With r²SCAN+rVV10, we obtain for C$_{24}$H$_{18}$CuN$_2$O$_8$ [P$\bar{1}$, No. 2] an effective density of states for holes at T = 300 K of 4.3e+20 cm⁻³, an energy separation to the next valence band of the same spin of 0.04 eV and a depth of the opposite-spin valence-band top below the VBM of 0.04 eV. With r²SCAN+U, we obtain for MgFeV(P$_2$O$_7$)$_2$ [P1, No. 1] an effective density of states for holes at T = 300 K of 6.7e+20 cm⁻³, an energy separation to the next valence band of the same spin of 0.08 eV and a depth of the opposite-spin valence-band top below the VBM of 1.68 eV. With r²SCAN+rVV10, we obtain for K$_3$Y$_3$PuS$_8$ [R$\bar{3}$m, No. 166] an effective density of states for holes at T = 300 K of 6.9e+19 cm⁻³, an energy separation to the next valence band of the same spin of 0.00 eV and a depth of the opposite-spin valence-band top below the VBM of 0.50 eV. With r²SCAN+U, we obtain for SrPb$_2$CrF$_8$ [P$\bar{1}$, No. 2] an effective density of states for holes at T = 300 K of 4.8e+20 cm⁻³, an energy separation to the next valence band of the same spin of 0.27 eV and a depth of the opposite-spin valence-band top below the VBM of 2.15 eV. With r²SCAN+rVV10, we obtain for CsCuRhBr6 [C2] an effective density of states for holes at T = 300 K of 6e+20 cm⁻³, an energy separation to the next valence band of the same spin of 0.21 eV and a depth of the opposite-spin valence-band top below the VBM of 0.23 eV. With r²SCAN+rVV10, we obtain for Fr$_2$LiGdCl$_6$ [Fm$\bar{3}$m, No. 225] an effective density of states for holes at T = 300 K of 6.7e+20 cm⁻³, an energy separation to the next valence band of the same spin of 0.00 eV and a depth of the opposite-spin valence-band top below the VBM of 0.00 eV. With r2SCAN, we obtain for KGdF$_4$ [Pnma, No. 62] an effective density of states for holes at T = 300 K of 1.5e+21 cm⁻³, an energy separation to the next valence band of the same spin of 0.00 eV and a depth of the opposite-spin valence-band top below the VBM of 0.07 eV. Calculations on Rb$_3$LiCr$_2$Br$_9$ [P$\bar{3}$m1, No. 164] with r²SCAN+U+rVV10 yield an effective density of states for holes at T = 300 K of 9.7e+19 cm⁻³, an energy separation to the next valence band of the same spin of 1.01 eV and a depth of the opposite-spin valence-band top below the VBM of 1.10 eV. With r²SCAN+rVV10, we obtain for Cs$_2$BaNpSe$_4$ [P2/m, No. 10] an effective density of states for holes at T = 300 K of 2.3e+19 cm⁻³, an energy separation to the next valence band of the same spin of 0.18 eV and a depth of the opposite-spin valence-band top below the VBM of 0.34 eV. With r²SCAN+U, we obtain for MgCrP2O7 [P-1] an effective density of states for holes at T = 300 K of 1.3e+21 cm⁻³, an energy separation to the next valence band of the same spin of 0.00 eV and a depth of the opposite-spin valence-band top below the VBM of 2.33 eV. With r2SCAN, we obtain for CaPuO4 [R-3m] an effective density of states for holes at T = 300 K of 3.4e+19 cm⁻³, an energy separation to the next valence band of the same spin of 0.91 eV and a depth of the opposite-spin valence-band top below the VBM of 1.08 eV. With r2SCAN, we obtain for Ag2CmO4 [C2/c] an effective density of states for holes at T = 300 K of 2.6e+20 cm⁻³, an energy separation to the next valence band of the same spin of 0.05 eV and a depth of the opposite-spin valence-band top below the VBM of 0.44 eV. Calculations on Li$_2$SrPuCl$_8$ [P2/m, No. 10] with r²SCAN+rVV10 yield an effective density of states for holes at T = 300 K of 2e+20 cm⁻³, an energy separation to the next valence band of the same spin of 0.18 eV and a depth of the opposite-spin valence-band top below the VBM of 0.30 eV. With r²SCAN+U+rVV10, we obtain for VF$_4$ [C2/c, No. 15] an effective density of states for holes at T = 300 K of 5e+20 cm⁻³, an energy separation to the next valence band of the same spin of 0.36 eV and a depth of the opposite-spin valence-band top below the VBM of 2.93 eV. Calculations on C12H18Dy2N2NiO20 [P-1] with r²SCAN+U+rVV10 yield an effective density of states for holes at T = 300 K of 4.7e+20 cm⁻³, an energy separation to the next valence band of the same spin of 0.45 eV and a depth of the opposite-spin valence-band top below the VBM of 0.55 eV. With r²SCAN+rVV10, we obtain for Fr2NaAmCl6 [Fm-3m] an effective density of states for holes at T = 300 K of 1.1e+21 cm⁻³, an energy separation to the next valence band of the same spin of 0.00 eV and a depth of the opposite-spin valence-band top below the VBM of 1.64 eV. Calculations on In$_2$VO$_5$ [Pna2$_1$, No. 33] with r²SCAN+U yield an effective density of states for holes at T = 300 K of 2.3e+20 cm⁻³, an energy separation to the next valence band of the same spin of 0.00 eV and a depth of the opposite-spin valence-band top below the VBM of 1.86 eV. Calculations on ZnNi$_2$IrO$_6$ [R3, No. 146] with r²SCAN+U yield an effective density of states for holes at T = 300 K of 2.3e+20 cm⁻³, an energy separation to the next valence band of the same spin of 0.00 eV and a depth of the opposite-spin valence-band top below the VBM of 0.17 eV. Calculations on CdNi2TeO6 [R3] with r²SCAN+U yield an effective density of states for holes at T = 300 K of 7.2e+20 cm⁻³, an energy separation to the next valence band of the same spin of 0.00 eV and a depth of the opposite-spin valence-band top below the VBM of 0.16 eV. Calculations on Rb3InNp2S6 [C2/m] with r²SCAN+rVV10 yield an effective density of states for holes at T = 300 K of 7.3e+19 cm⁻³, an energy separation to the next valence band of the same spin of 0.00 eV and a depth of the opposite-spin valence-band top below the VBM of 2.13 eV. Calculations on BaSc(AsO4)2 [C2/m] with r2SCAN yield an effective density of states for holes at T = 300 K of 1.6e+20 cm⁻³, an energy separation to the next valence band of the same spin of 0.16 eV and a depth of the opposite-spin valence-band top below the VBM of 0.02 eV. With r²SCAN+U, we obtain for NiFeGaO$_4$ [Imma, No. 74] an effective density of states for holes at T = 300 K of 3.2e+19 cm⁻³, an energy separation to the next valence band of the same spin of 0.05 eV and a depth of the opposite-spin valence-band top below the VBM of 0.74 eV. Calculations on Y$_2$VO$_5$ [C2/c, No. 15] with r²SCAN+U yield an effective density of states for holes at T = 300 K of 3.8e+20 cm⁻³, an energy separation to the next valence band of the same spin of 0.00 eV and a depth of the opposite-spin valence-band top below the VBM of 2.52 eV. With r²SCAN+rVV10, we obtain for K$_3$LaU$_2$S$_6$ [C2/m, No. 12] an effective density of states for holes at T = 300 K of 4.2e+20 cm⁻³, an energy separation to the next valence band of the same spin of 0.00 eV and a depth of the opposite-spin valence-band top below the VBM of 2.76 eV. Calculations on M-type hexaferrite LaFe$_{12}$O$_{19}$ with r²SCAN+U yield an effective density of states for holes at T = 300 K of 6.2e+20 cm⁻³, an energy separation to the next valence band of the same spin of 0.00 eV and a depth of the opposite-spin valence-band top below the VBM of 1.18 eV. With r2SCAN, we obtain for LiCa$_2$PuO$_6$ [P2$_1$/c, No. 14] an effective density of states for holes at T = 300 K of 7.2e+19 cm⁻³, an energy separation to the next valence band of the same spin of 0.14 eV and a depth of the opposite-spin valence-band top below the VBM of 0.13 eV. With r2SCAN, we obtain for Cs2F6GdTl [Fm-3m] an effective density of states for holes at T = 300 K of 4.7e+19 cm⁻³, an energy separation to the next valence band of the same spin of 1.36 eV and a depth of the opposite-spin valence-band top below the VBM of 0.14 eV. Calculations on NaLiFe(PO$_4$)F [Pnma, No. 62] with r²SCAN+U yield an effective density of states for holes at T = 300 K of 6.5e+20 cm⁻³, an energy separation to the next valence band of the same spin of 0.00 eV and a depth of the opposite-spin valence-band top below the VBM of 0.27 eV. Calculations on double perovskite Y$_2$NiMnO$_6$ with r²SCAN+U yield an effective density of states for holes at T = 300 K of 6e+19 cm⁻³, an energy separation to the next valence band of the same spin of 0.00 eV and a depth of the opposite-spin valence-band top below the VBM of 0.42 eV. Calculations on Mn$_3$CrO$_8$ [R$\bar{3}$m, No. 166] with r²SCAN+U+rVV10 yield an effective density of states for holes at T = 300 K of 3.6e+20 cm⁻³, an energy separation to the next valence band of the same spin of 0.05 eV and a depth of the opposite-spin valence-band top below the VBM of 0.52 eV. With r2SCAN, we obtain for K$_3$EuV$_2$O$_8$ [P2$_1$/m, No. 11] an effective density of states for holes at T = 300 K of 4.1e+20 cm⁻³, an energy separation to the next valence band of the same spin of 0.00 eV and a depth of the opposite-spin valence-band top below the VBM of 0.23 eV. With r²SCAN+rVV10, we obtain for Rb3LiPa3S8 [R-3m] an effective density of states for holes at T = 300 K of 6.5e+20 cm⁻³, an energy separation to the next valence band of the same spin of 0.00 eV and a depth of the opposite-spin valence-band top below the VBM of 1.96 eV.